Calculated properties

stannite CuZn2GaS4, F-on-S substitution / hybrid DFT (HSE06) / (+/-) defect level above the top of the valence band: 1.83 eV / (+/-) defect level below the bottom of the conduction band: 0.80 eV
strontium orthogermanate in Fddd, F-on-O substitution / hybrid DFT (HSE06) / (+/-) defect level above the top of the valence band: 3.86 eV / (+/-) defect level below the bottom of the conduction band: 1.37 eV
cesium hexafluoroantimonate in R-3, F vacancy / DD-RSH-CAM / (+/0) defect level above the top of the valence band: 7.97 eV / (+/0) defect level below the bottom of the conduction band: 4.45 eV / (0/-) defect level above the top of the valence band: 9.34 eV / (0/-) defect level below the bottom of the conduction band: 3.08 eV
Sr4SbAsO in I4mm, N-on-O substitution / r2SCAN+rVV10 with HSE06 band edges (remark: further charges may be stable) / (0/-) defect level above the top of the valence band: 0.31 eV / (0/-) defect level below the bottom of the conduction band: 1.44 eV